r2SCAN predicts that the (11-20) surface of CoNi5 (P-6m2) (4.9 Å film) has a γ_surf of 2.51 J/m2.

PBEsol predicts that a (0001) slab of Zn4AgAu2 (#166) (13.8 Å thin film) has a γ_surf of 0.95 J/m2.

r2SCAN predicts that the (100) surface of U2Fe2Sn (P4/mbm) (10.8 Å film) has a γ_surf of 1.65 J/m2.

PBEsol predicts that a (100) slab of elemental selenium (#63) (12.4 Å thin film) has a γ_surf of 0.30 J/m2. In the lab, Se (P3121) shows a mean surface energy of 0.291 J/m² (sessile drop).